First-principles data

Q: What does r2SCAN+U give for Bi₂ZnMnO₆ (bismuth zinc manganese oxide) in R3?
A: The sizes of spin moments (with spin-orbit coupling, Mn) is 2.62 μB.

Q: What does r2SCAN+rVV10 give for CsLiS (cesium lithium sulfide) in P4/nmm?
A: The hole mass (in the ab plane) is 1.2 m_e and the hole mass (along c) is 10 m_e.